Simulation summary

optB88-vdW//rev-vdW-DF2 run on PtCl2(CO)2* → PtCl(CO)2* + Cl* elementary reaction on Si-terminated PtSi ((011) facet, axes b < a < c) with an Si precoverage of 15.8 per nm², simulation cell of 1.58 nm² in the surface plane (remark: the same calculation in rev-vdW-DF2 missed its lab check on clean surfaces' barriers; the barrier may be too high, as the path starts above the reactants' lowest state; the saddle has no imaginary mode on a rigid slab; the search may have missed a lower arrangement of the layer; the saddle is mainly another motion than the bond's breaking) finished: energy of the transition state relative to the gas-phase reactant = -1.33 eV
rev-vdW-DF2//r2SCAN+rVV10 run on W(110) with 5.3 Cl/nm² on the terrace, etch step *WOCl2 + *Cl → WOCl3(g) (the W is an adatom, and takes Cl from the terrace), lateral cell area of 1.13 nm² (remark: not checked against measurements; a higher saddle may lie on the way; the open-shell product is less sure; the saddle may be that of another motion) finished: overall barrier (largest rise from any state to a later one, desorption included) = 4.68 eV
HSE06-D3(BJ) on r2SCAN+rVV10 geometries run on a bilayer of α-In2Se3-type In2S3 (fourfold side up) on α-In2Se3-type In2S3 (fourfold side down) sliding from AbBcA BaCcB to AbBcA CbAaC stacking, under a vertical pressure of 4 GPa, sites lettered from the bottom, anions in capitals (remark: not checked against measurements; a layer's own planes slip at some shifts, so it may keep its form only by symmetry) finished: change in the electrostatic potential step (vacuum above minus below) = 14.3 mV, switchable 2D polarization (half the magnitude of the change in the vertical dipole per area) = 0.063 pC/m
RPBE run on single Pt adatom on Ru(0001) with both in-plane lattice constants reduced by 3% (remark: the same calculation in r2SCAN+rVV10 missed its lab check on metal adatoms) finished: adsorption energy from the free atom (negative if bound) = -4.531 eV
harmonic transition-state theory on rev-vdW-DF2 run on reaction SiH3N(CH3)2* → SiH2N(CH3)2* + H* on Ni-terminated δ-Ni2Si(100) (axes b < a < c) precovered with 2.9 CH2CHCH2 per nm², simulation cell of 1.05 nm² in the surface plane (remark: this method missed its lab check on clean surfaces' barriers; the layer rearranges into a higher form than its reference, and a lower one may exist; it may split as it lands; may be too fast, as any rise to the separated fragments isn't counted) finished: log10 of the forward rate constant in s⁻¹ (200 °C) = 13.0, log10 of the forward rate constant in s⁻¹ (300 °C) = 13.1, log10 of the forward rate constant in s⁻¹ (400 °C) = 13.1
HSE06 run on monoclinic HfO2 [P21/c], Lu on Hf's site next to Sn on Hf's site, in its lowest form at each charge (remark: the supercell may bias an open shell's anisotropy; not checked against measurements) finished: change in formation energy at a hydrostatic volume change of -1.5% (charge +1, Fermi level at the valence band top) = 154 meV, change in formation energy at a hydrostatic volume change of +1.5% (charge +1, Fermi level at the valence band top) = -175 meV, change in formation energy at -2% biaxial strain in the (001) plane (charge +1, Fermi level at the valence band top) = 47 meV, change in formation energy at +2% biaxial strain in the (001) plane (charge +1, Fermi level at the valence band top) = -197 meV, change in formation energy at -1% strain under uniaxial stress along [100] (charge +1, Fermi level at the valence band top) = 10 meV, change in formation energy at +1% strain under uniaxial stress along [100] (charge +1, Fermi level at the valence band top) = -27 meV
optB86b-vdW run on SnSSe (S-Sn-Se from the bottom) on SnS2 bilayer sliding from AbC AbC to AbC BcA stacking, bottom-up stacking notation, uppercase anions, strained into a commensurate 1×1 cell (remark: not checked against measurements) finished: lattice constant = 3.709 Å, change in the electrostatic potential step (vacuum above minus below) = -0.7 mV, switchable 2D polarization (half the magnitude of the change in the vertical dipole per area) = 0.003 pC/m
r2SCAN ΔSCF on r2SCAN+rVV10 geometries run on hydroxylated bixbyite Y2O3(111), with 3.1 bridging OH per nm², Cl atom (in Cl3Hf; bonded to Hf, and to Y of the surface; one of 2 alike) of reacted HfCl4 (split into Cl3Hf (on O and Y) and Cl (on Y)), coverage 0.52 per nm² (remark: not checked against measurements; other products may be lower) finished: core-level Cl 2p3/2 binding-energy shift (relative to Cl bonded to Hf in gaseous HfCl4) = -3.99 eV, initial-state part of the Cl 2p3/2 shift (relative to Cl bonded to Hf in gaseous HfCl4) = -2.96 eV, final-state (screening) part of the Cl 2p3/2 shift (relative to Cl bonded to Hf in gaseous HfCl4) = -1.03 eV
HSE06 run on O interstitial near the Si(110) interface with SiO2, 3.2 Å into the amorphous SiO2 from interface 1, bonded to 2 Si at charge 0, bonded to 1 H + 1 Si at charge -2 (remark: one site in one model; one charge is only metastable; its rebonding leaves an atom further out short of a bond; the defect moves or rebonds away from this site; not converged with the cell's size; this method missed its lab check) finished: transition level above valence band of amorphous SiO2 (-1/-2) = 4.78 eV, transition level below conduction band of amorphous SiO2 (-1/-2) = 2.69 eV
r2SCAN with a full core hole run on a-InGaZnO (In:Ga:Zn = 10:1:1), O atom (neighbours In at 2.05 Å (which has 5 O), In at 2.09 Å (6 O), In at 2.10 Å (4 O); 2.18 Å from the defect) at an O vacancy (charge +2; the missing O was bonded to 4 In; nearest metals In at 2.2 Å, In at 2.4 Å, In at 2.7 Å, In at 2.8 Å and In at 3.5 Å), broadening width 1 eV, energies corrected to reproduce the experimental peak in ZnO (remark: such values missed their lab check; a learned potential made the glass) finished: peak energy of the O K-edge absorption (5th of 5 peaks) = 546.9 eV
r2SCAN+rVV10 run on sphalerite-structure GaN:(Be,Hf) with 12.5 at.% Be and 12.5 at.% Hf relative to all cations, fully relaxed Ga36Be6Hf6N48 supercell, one special quasi-random structure (remark: not checked against measurements) finished: energy relative to the wurtzite phase = 5.5 meV per formula unit
binary-encounter-Bethe (BEB) theory on G0W0 levels//ωB97X-D3(BJ) run on gaseous Zn(allyl), name: (allyl)zinc (remark: not checked against measurements) finished: electron-impact ionization rate coefficient (Maxwellian electrons, kT = 2 eV) = 8.2e-16 m³/s, electron-impact ionization rate coefficient (Maxwellian electrons, kT = 3 eV) = 4.5e-15 m³/s, electron-impact ionization rate coefficient (Maxwellian electrons, kT = 5 eV) = 2.2e-14 m³/s, electron-impact ionization rate coefficient (Maxwellian electrons, kT = 10 eV) = 9.3e-14 m³/s
HSE06 run on gallium mononitride, Mg substitutional on Ga neighboring a Zn substitutional on Ga, charge -1, spin 1/2, about C1 symmetry, nucleus: Ga with 4 N at 1.93 to 1.95 Å, 3.64 Å from the atom with the most spin finished: quadrupole coupling eQVzz/h of ⁶⁹Ga = -5.37 MHz, field-gradient asymmetry η = 0.09, net spin on the atom (in its Voronoi cell) = -0.002 electrons, net s spin on the atom (in its PAW sphere) = -0.001 electrons, net p spin on the atom (in its PAW sphere) = -0.002 electrons, net d spin on the atom (in its PAW sphere) = 0.001 electrons
HSE06 run on interstitial O near the interface of amorphous ZrO2 on amorphous Al2O3, 2.6 Å into the amorphous Al2O3 from interface 2, bonded to 2 Al + 1 O at charge +2, bonded to 3 Al at charge -2 (remark: one site in one model) finished: net spin moment (charge state +2) = 0.00 μB, length of the O atom's shortest bond, to O (charge state +2) = 1.402 Å, intrinsic atomic orbital (IAO) charge of the O atom (charge state +2) = -0.42 e
r2SCAN+rVV10 run on polar orthorhombic (Pca21) ZrO2 with Ga on 12.5% of the cation sites and compensating vacancies on 3.12% of the O sites, (111)-oriented film at 0% biaxial strain, single Zr28Ga4O62 special quasirandom structure (remark: the polar phase is strongly distorted) finished: mean Bader charge of Ga = 2.00 e, mean Bader charge of Zr = 2.68 e, mean Bader charge of O = -1.34 e
rev-vdW-DF2 run on amorphous InGaZnO4 slab bearing 6.9 OH per square nanometer of surface, band of the Ga-O stretch of O bonded to Ga, In and Zn (mixed with the Zn-O stretch of O bonded to two Ga and two Zn; one mode per cell) at the reacting site before the step O-H* + O-ZnEt* → (O)2Zn* + C2H6 (earlier: ZnEt2 binds at O-H and loses Et as C2H6), lateral cell size 1.2 nm² (remark: such values missed their lab check in r2SCAN+rVV10; one small patch, and a learned potential made the glass; less sure, as it couples to atoms that were held) finished: harmonic wavenumber = 492 cm-1